Relaxed structures from a DFT study of Pt(MeCp)Me3 adsorbed on bare TiN(111), ending in Ti

They can include metastable forms and reference structures, such as a clean host or a free molecule. Learned potentials proposed many of the starting structures, and made any amorphous part.

A slab (C9H16N36O12PtTi48), relaxed in r2SCAN+rVV10 with the first 48 atoms held:
122
Lattice="10.3475 0 0 -5.1737 8.9612 0 0 0 29" pbc="T T F"
O 1.725 0 5
O 6.898 0 5
O -0.862 1.494 5
O 4.311 1.494 5
O 1.725 2.987 5
O 6.898 2.987 5
O -0.862 4.481 5
O 4.311 4.481 5
O -3.449 5.974 5
O 1.725 5.974 5
O -0.862 7.468 5
O 4.311 7.468 5
Ti 3.449 0 5.95
Ti 8.623 0 5.95
Ti 0.862 1.494 5.95
Ti 6.036 1.494 5.95
Ti -1.725 2.987 5.95
Ti 3.449 2.987 5.95
Ti 0.862 4.481 5.95
Ti 6.036 4.481 5.95
Ti -1.725 5.974 5.95
Ti 3.449 5.974 5.95
Ti -4.311 7.468 5.95
Ti 0.862 7.468 5.95
N 0 0 7.17
N 5.174 0 7.17
N 2.587 1.494 7.17
N 7.761 1.494 7.17
N 0 2.987 7.17
N 5.174 2.987 7.17
N -2.587 4.481 7.17
N 2.587 4.481 7.17
N 0 5.974 7.17
N 5.174 5.974 7.17
N -2.587 7.468 7.17
N 2.587 7.468 7.17
Ti 1.725 0 8.389
Ti 6.898 0 8.389
Ti -0.862 1.494 8.389
Ti 4.311 1.494 8.389
Ti 1.725 2.987 8.389
Ti 6.898 2.987 8.389
Ti -0.862 4.481 8.389
Ti 4.311 4.481 8.389
Ti -3.449 5.974 8.389
Ti 1.725 5.974 8.389
Ti -0.862 7.468 8.389
Ti 4.311 7.468 8.389
N 3.455 -0.001 9.623
N 8.619 0.004 9.63
N 0.863 1.492 9.617
N 6.037 1.492 9.628
N 3.455 2.997 9.62
N 8.613 2.984 9.628
N 0.865 4.49 9.617
N 6.037 4.485 9.628
N -1.719 5.972 9.625
N 3.454 5.984 9.623
N -4.312 7.47 9.628
N 0.863 7.473 9.633
Ti 2.616 1.501 10.844
Ti -0.004 3.015 10.824
Ti 5.18 2.984 10.845
Ti 5.158 0.008 10.885
Ti 7.749 1.481 10.894
Ti 2.586 4.489 10.857
Ti 7.758 4.48 10.874
Ti 0.011 5.964 10.878
Ti 5.182 5.985 10.885
Ti -2.58 7.471 10.853
Ti 2.604 7.479 10.873
Ti 5.152 8.938 10.871
N 1.738 3.037 12.044
N -3.447 8.939 12.038
N 4.308 1.488 12.067
N 9.461 1.494 12.061
N 6.894 2.991 12.088
N -0.863 4.49 12.065
N 4.315 4.486 12.072
N -3.435 5.98 12.078
N 1.736 5.973 12.069
N -0.873 7.469 12.094
N 4.326 7.483 12.113
N 1.73 8.955 12.109
Ti 0.867 1.548 13.052
Ti 6.019 1.517 13.243
Ti -1.662 3.009 13.229
Ti 3.499 3.002 13.183
Ti 0.846 4.45 13.233
Ti 6.025 4.447 13.195
Ti -1.77 5.977 13.198
Ti 3.424 5.989 13.178
Ti 0.863 7.494 13.181
Ti -4.269 7.465 13.256
Ti -1.743 8.956 13.297
Ti 3.484 8.927 13.359
H 7.715 1.533 14.146
H 2.598 4.487 14.172
C -0.004 2.67 14.748
C 5.155 3.071 14.836
C -0.088 8.606 14.927
C -2.386 7.392 14.957
Pt 0.422 0.358 15.099
H 0.451 7.606 15.108
H 2.907 8.214 15.136
H -1.034 2.794 15.184
H -1.925 6.363 15.17
H 4.146 3.003 15.305
H 5.584 4.017 15.261
H 5.737 2.294 15.362
C -1.463 8.47 15.437
H 5.648 0.354 15.543
H 0.63 3.14 15.511
C -3.633 7.599 15.802
C 3.667 8.722 15.824
H 6.112 6.732 16.06
H 8.329 0.584 16.33
C 3.117 0.178 16.531
H 3.842 7.911 16.536
C -3.313 8.61 16.81
H 3.591 0.985 17.077
H -3.893 8.803 17.702

A slab (C9H16N36O12PtTi48), relaxed in rev-vdW-DF2 with the first 48 atoms held:
122
Lattice="10.362 0 0 -5.181 8.9737 0 0 0 29.0406" pbc="T T F"
O 1.727 0 5.007
O 6.908 0 5.007
O -0.863 1.496 5.007
O 4.317 1.496 5.007
O 1.727 2.991 5.007
O 6.908 2.991 5.007
O -0.863 4.487 5.007
O 4.317 4.487 5.007
O -3.454 5.982 5.007
O 1.727 5.982 5.007
O -0.863 7.479 5.007
O 4.317 7.479 5.007
Ti 3.454 0 5.958
Ti 8.635 0 5.958
Ti 0.863 1.496 5.958
Ti 6.045 1.496 5.958
Ti -1.727 2.991 5.958
Ti 3.454 2.991 5.958
Ti 0.863 4.487 5.958
Ti 6.045 4.487 5.958
Ti -1.727 5.982 5.958
Ti 3.454 5.982 5.958
Ti -4.317 7.479 5.958
Ti 0.863 7.479 5.958
N 0 0 7.18
N 5.181 0 7.18
N 2.591 1.496 7.18
N 7.772 1.496 7.18
N 0 2.991 7.18
N 5.181 2.991 7.18
N -2.591 4.487 7.18
N 2.591 4.487 7.18
N 0 5.982 7.18
N 5.181 5.982 7.18
N -2.591 7.479 7.18
N 2.591 7.479 7.18
Ti 1.727 0 8.401
Ti 6.908 0 8.401
Ti -0.863 1.496 8.401
Ti 4.317 1.496 8.401
Ti 1.727 2.991 8.401
Ti 6.908 2.991 8.401
Ti -0.863 4.487 8.401
Ti 4.317 4.487 8.401
Ti -3.454 5.982 8.401
Ti 1.727 5.982 8.401
Ti -0.863 7.479 8.401
Ti 4.317 7.479 8.401
N 3.459 -0.001 9.637
N 8.631 0.004 9.644
N 0.863 1.494 9.632
N 6.046 1.495 9.641
N 3.459 3 9.634
N 8.624 2.988 9.642
N 0.866 4.496 9.632
N 6.045 4.491 9.643
N -1.721 5.98 9.638
N 3.46 5.991 9.638
N -4.319 7.48 9.642
N 0.866 7.482 9.646
Ti -0.008 3.02 10.839
Ti 5.168 0.008 10.891
Ti 2.615 1.502 10.861
Ti 7.758 1.484 10.906
Ti 5.185 2.987 10.86
Ti 2.591 4.496 10.87
Ti 7.77 4.487 10.886
Ti 0.01 5.973 10.893
Ti 5.188 5.996 10.9
Ti -2.586 7.48 10.865
Ti 2.608 7.487 10.883
Ti 5.161 8.953 10.886
N 4.31 1.492 12.086
N 9.474 1.499 12.079
N 1.741 3.035 12.066
N 6.904 2.996 12.111
N -0.867 4.497 12.092
N 4.321 4.493 12.094
N -3.443 5.988 12.105
N 1.736 5.98 12.097
N -0.874 7.476 12.104
N 4.333 7.491 12.139
N -3.447 8.956 12.068
N 1.732 8.967 12.129
Ti 0.858 1.549 13.077
Ti -1.662 3 13.245
Ti 3.506 3.01 13.205
Ti 0.852 4.442 13.245
Ti 6.028 4.447 13.208
Ti -1.77 5.993 13.209
Ti 3.426 5.989 13.19
Ti 0.857 7.509 13.192
Ti 6.023 1.519 13.257
Ti -4.266 7.492 13.269
Ti -1.723 8.955 13.293
Ti 3.488 8.95 13.355
H 7.723 1.532 14.176
H 2.599 4.496 14.207
C -0.008 2.683 14.779
C 5.167 3.079 14.863
C -0.089 8.617 14.945
C -2.397 7.418 14.973
Pt 0.385 0.368 15.143
H 0.452 7.607 15.125
H 2.876 8.121 15.054
H -1.052 2.831 15.201
H -1.941 6.374 15.181
H 4.15 3.02 15.335
H 5.603 4.037 15.277
H 5.752 2.301 15.399
H 0.625 3.162 15.549
C -1.465 8.49 15.46
H 5.665 0.358 15.559
C -3.641 7.617 15.829
C 3.623 8.638 15.776
H 6.12 6.739 16.09
H 8.249 0.447 16.318
H 3.824 7.797 16.459
C 3.13 0.179 16.567
C -3.317 8.629 16.839
H 3.612 0.983 17.125
H -3.9 8.82 17.739

A slab (C9H16N36O12PtTi48), relaxed in vdW-DF2 with the first 48 atoms held:
122
Lattice="10.6041 0 0 -5.3021 9.1834 0 0 0 29.7192" pbc="T T F"
O 1.768 0 5.124
O 7.069 0 5.124
O -0.883 1.531 5.124
O 4.418 1.531 5.124
O 1.768 3.061 5.124
O 7.069 3.061 5.124
O -0.883 4.592 5.124
O 4.418 4.592 5.124
O -3.535 6.122 5.124
O 1.768 6.122 5.124
O -0.883 7.653 5.124
O 4.418 7.653 5.124
Ti 3.534 0 6.098
Ti 8.837 0 6.098
Ti 0.883 1.531 6.098
Ti 6.186 1.531 6.098
Ti -1.768 3.061 6.098
Ti 3.534 3.061 6.098
Ti 0.883 4.592 6.098
Ti 6.186 4.592 6.098
Ti -1.768 6.122 6.098
Ti 3.534 6.122 6.098
Ti -4.418 7.653 6.098
Ti 0.883 7.653 6.098
N 0 0 7.348
N 5.302 0 7.348
N 2.651 1.531 7.348
N 7.953 1.531 7.348
N 0 3.061 7.348
N 5.302 3.061 7.348
N -2.651 4.592 7.348
N 2.651 4.592 7.348
N 0 6.122 7.348
N 5.302 6.122 7.348
N -2.651 7.653 7.348
N 2.651 7.653 7.348
Ti 1.768 0 8.597
Ti 7.069 0 8.597
Ti -0.883 1.531 8.597
Ti 4.418 1.531 8.597
Ti 1.768 3.061 8.597
Ti 7.069 3.061 8.597
Ti -0.883 4.592 8.597
Ti 4.418 4.592 8.597
Ti -3.535 6.122 8.597
Ti 1.768 6.122 8.597
Ti -0.883 7.653 8.597
Ti 4.418 7.653 8.597
N 3.536 0.002 9.86
N 8.837 0.005 9.866
N 0.886 1.532 9.867
N 6.194 1.528 9.86
N -1.763 3.056 9.862
N 3.529 3.062 9.858
N 0.886 4.592 9.862
N 6.185 4.593 9.858
N -1.764 6.119 9.854
N 3.532 6.126 9.862
N 0.885 7.656 9.864
N 6.179 7.66 9.862
Ti -0.011 0.018 11.134
Ti 2.646 1.537 11.132
Ti 7.949 1.54 11.134
Ti 0.005 3.059 11.143
Ti 5.297 3.052 11.101
Ti -2.648 4.588 11.111
Ti 2.654 4.591 11.12
Ti -0.003 6.132 11.124
Ti 5.309 6.122 11.127
Ti -2.653 7.654 11.107
Ti 2.652 7.656 11.132
Ti 0.002 9.174 11.13
N 4.427 1.544 12.342
N -0.873 1.531 12.409
N 1.777 3.05 12.385
N 7.051 3.078 12.363
N -0.887 4.603 12.366
N 4.425 4.593 12.357
N -3.533 6.138 12.385
N 1.752 6.12 12.401
N -0.885 7.633 12.381
N 4.421 7.658 12.408
N -3.525 9.177 12.369
N 1.758 9.182 12.4
Ti 3.581 0.01 13.494
Ti -1.704 3.067 13.534
Ti 3.595 3.095 13.503
Ti 6.176 4.565 13.475
Ti -1.797 6.129 13.486
Ti 0.907 1.523 13.587
Ti 6.174 1.59 13.558
Ti 0.852 4.501 13.575
Ti 3.466 6.15 13.552
Ti -4.404 7.695 13.557
Ti 0.907 7.678 13.585
Ti 3.483 9.166 13.563
H 7.952 1.577 14.499
H 2.668 4.563 14.455
C -0.033 3.207 15.018
C 5.336 3.228 15.231
C -2.522 7.567 15.41
C -0.393 9.002 15.42
H 0.499 4.056 15.528
Pt 2.9 7.589 15.517
C 1.107 0.011 15.647
C 2.436 0.7 15.607
H 5.759 4.202 15.583
C -1.838 8.847 15.619
H 4.337 3.204 15.708
H -2.018 6.63 15.706
C -3.949 7.751 15.695
H 0.144 8.08 15.706
H 5.93 2.496 15.792
H -0.407 2.626 15.864
H 5.363 0.643 15.963
H 2.581 1.655 16.094
H 0.275 0.433 16.194
H 6.071 7.074 16.3
C 3.546 7.389 17.559
H 3.985 6.402 17.73
H 4.275 8.159 17.822
H 2.66 7.5 18.193
